First-principles data

1. clean NiSi(010) (Pnma setting, b the shortest axis), surface Ni atom (bonded to H and 4 Si, and to Al of the adsorbate; 0.1 Å above the adsorbate-free surface's top heavy atom) beside reacted AlH3(NMe3) (split into C3H11AlN (on Ni and Si) and H (on Si)), adsorbate coverage of 0.89 per nm²: RPBE ΔSCF on r2SCAN+rVV10 geometries (remark: its lab check passed, but had no case like this; the thin slab distorts; the surface is metastable, as it has a lower form; other products may be lower) Ni 2p3/2 binding energy shift relative to the substrate peak -0.16 eV